Computed values

Sc2SeSF2 (space group Pmm2), 3/3 SL | HISS+SOC | effective mass of electrons: 0.43 mₑ
Pt2Co3Cu3 (space group R-3m), 1/1 SL | PBEsol | formation enthalpy: 0.0 eV/atom